First-principles data

r2SCAN gives tetragonal SrCu<sub>2</sub>O<sub>2</sub> (space group I4<sub>1</sub>/amd, tetragonal) (uniaxial strain ∥ [001]: -1%) an average Poisson strain of 0.512 %. r2SCAN+rVV10 predicts that trigonal FeIr<sub>3</sub>Al<sub>2</sub> (space group P-3m1, trigonal) has an average DOS within approximately ±0.4 eV of the Fermi level of 0.409 states/eV per atom, an electron spin polarization in an energy window around E<sub>F</sub> of -43.79 % and a largest on-site spin moment of 3.392 μB.